{"compound": "MgCdZn2O4", "space_group": "P1", "method": "PBE0", "remark": "doubtful: it includes the strain energy of another functional's geometry", "energy relative to the Amm2 ordering [meV/atom]": -6.856}